* orthorhombic Ba3Ti2O7 [No. 42], (010) face: DFT-r2SCAN adsorption energy of CO on a metal or metalloid ion -0.08 eV
* rhombohedral Y3MgZn4 [No. 166]: r2SCAN+rVV10 volume 21.1 Å³ per atom
* monoclinic BaZnB2O5 [No. 5]: DFT-r2SCAN volume 13.2 Å³ per atom
* wurtzite ZnO [P63mc]: DD-r2SCANH with spin-orbit coupling calculated band gap 3.19 eV [observed: band gap = 3.2 eV (wurtzite)]
* orthorhombic Ti3NbC4 [No. 65]: DFT-r2SCAN (remark: 100% if the elements aren't told apart) share of the equilibrium shape on its main form of face 67 %
* monoclinic ordered Ga0.25Al0.75N [No. 8]: HSE06 with spin-orbit coupling where it matters, over all directions mean electron mass 0.29 electron masses
* tetragonal Ti4NbGe3 [No. 140]: DFT-r2SCAN (remark: −2.75 eV on another face) adsorption energy of F by r2SCAN -2.346 eV
* tetragonal AgMgInSe3 [No. 122]: NEVPT2 energy of Co²⁺'s ⁴T1(F) band 0.74 eV, energy of Co²⁺'s ⁴T1(P) band 2.30 eV
* orthorhombic Sr2MoO5 [No. 62]: r2SCAN+rVV10 bulk modulus 106 GPa
* α-BaZn2As2, (001) face: RPBE adsorption energy of H by RPBE -0.07 eV
* cubic HfOsSb [No. 216], (100) face: DFT-r2SCAN work function 3.79 eV
* Cs3AuGe4 [Pmmn]: DFT-HSE06 calculated band gap 1.34 eV
* monoclinic HfMo7S16 [No. 8]: r2SCAN+D4 energy of formation -1.03 eV per atom
* Fe2P5O16 [P2/c]: DFT-r2SCAN bulk modulus 43 GPa
* Fe3Ni13 [Im-3m]: DFT-r2SCAN density 8.96 g/cm³, energy above competing phases 10 meV/atom, cohesive energy 4.74 eV/atom, states at Fermi level 0.71 per eV per atom
* Gd2ZrO5 [Pnma]: DFT-r2SCAN (remark: with most of the surface rearranged) mean surface energy of the equilibrium shape 0.88 J/m², share of the equilibrium shape on its main form of face 55 %, flatness of the equilibrium shape 1.156, elongation of the equilibrium shape 1.03, sphericity of the equilibrium shape 0.86, formation energy of a 5 nm particle -3.587 eV per atom